DFT results

r²SCAN+rVV10 gives Si(nPr)Cl3 adsorbed on Co(0001), with a full layer of H in fcc hollows (coverage 1.19 per nm², intact) a shortest nonbonded distance from adsorbate H to surface Co of 3.02 Å.